DFT results

At the HSE06 on r2SCAN geometries level, a Zn atom (neighbours O at 1.92, 1.97, 2.03 and 2.03 Å; nearest metal Zn at 2.85 Å; 5.23 Å from the defect) at an O vacancy (charge +1; the missing O was bonded to 1 Ga and 3 Zn; nearest metals Ga at 2.0 Å, Zn at 2.2 Å, Zn at 2.3 Å, Zn at 2.7 Å and Zn at 3.3 Å) in amorphous Ga-Zn-O with Ga:Zn = 1:2 (remark: not checked against measurements; a learned potential made the glass; the isotropic part lacks core polarization; this form is never the stable one in HSE06) shows a ⁶⁷Zn Fermi contact coupling constant of 7.1 MHz, a smallest-magnitude principal component of the zinc-67 hyperfine interaction of 6.8 MHz, an intermediate-magnitude principal value of the ⁶⁷Zn hyperfine tensor of 6.8 MHz and a principal value of A(⁶⁷Zn) with the largest magnitude of 7.6 MHz.
At the r2SCAN-D4//ωB97X-D3(BJ) level, the gas-phase dissociative electron attachment e⁻ + SiH2(NMe2) → SiH(NMe2)⁻ + H (remark: not checked against measurements) shows a thermochemical reaction threshold ΔE(0 K) of 2.08 eV.
According to r2SCAN+rVV10 with PBEsol's Born charges and ε∞, perovskite SrTiO$_{3}$:Ca (4 Ca_Sr per 8 f.u.) (one quasi-random cell, (001) film at +3% biaxial strain, space group Pm, pseudocubic axes a ≤ b, single domain at 0 K and fixed strain) (remark: this method missed its lab check; the perovskite cell's tilts and polarity may come from its cation order; for one orientation of the dopants; the cell is polar, so this may be a frozen ferroelectric's response; omits the quantum motion that keeps real SrTiO3 non-polar) has a lowest principal static k-value of 24.6, an intermediate principal static relative permittivity of 46.9 and a maximum principal static relative permittivity of 58.5.
At the r2SCAN with semicore states level, an O atom (bonded to 2 Ga and 1 Zn at 1.84 to 2.02 Å) in a-InGaZnO$_{4}$ model prepared by cooling at 270 K/ps (quenched structure 5, no defects) (remark: such values missed their lab check; a learned potential made the glass) shows a ¹⁷O NMR quadrupolar coupling parameter C_Q of 2.98 MHz.
According to B3LYP-D4/C-PCM with 12 explicit outer waters, [InF(OH)(H$_{2}$O)$_{4}$]⁺ in aqueous solution (six-coordinate octahedral, total spin 0) has an average indium–fluorine bond length of 2.095 Å, a mean bond length ⟨In–OH⟩ of 2.118 Å, an average indium–water bond length of 2.231 Å, a H-bond count with outer waters (solute as donor) of 9 and a n$_{HB}$ accepted from outer-shell waters of 4.
According to LC-ωPBE-D3(BJ)/SMD//B3LYP-D4, the aqueous cleavage of the Si-F bond of Si(OSiH3)(OH)2-F (a cluster model of fluorinated SiO2) by water (helped by HF) (3 further explicit waters, etchant at 1 mol/L, an alternative to the lowest path found, associative path) (remark: this method missed its lab check) has an activation free energy at 25 °C (largest rise from the reactants or any earlier minimum) of 78.9 kJ/mol.
At the rev-vdW-DF2 level, subsurface C interstitial at the Si-terminated IrSi(011) surface (axes b < a < c, 1.3 C atoms/nm², most stable site up to 2.15 Å deep) (remark: a whole plane shifted sideways, so it may depend on the slab's size) shows a maximum host-atom displacement of 0.40 Å and an elastic strain energy stored in the host lattice of 1.06 eV.
At the r2SCAN+rVV10 level, tetrakis(dimethylamido)hafnium adsorbed on a full inhibitor layer of tris(dimethylamino)(methyl)silane (bound by SiMe(NMe2)3 + H* → SiC5H15N2* + C2H7N; 1.4 per nm²), less one molecule per cell, on amorphous SiO2 with 4.1 OH per nm² (1.45 nm² cell) (remark: one patch of a glass that a learned potential made; the slab has a lower form) shows a nearest-neighbour distance from the molecule's N to surface H of 1.48 Å, a z(Hf, precursor) − z(top heavy atom, undisturbed layer) of -0.1 Å and a q$_{Bader}$ of the adsorbed molecule of 0.14 e.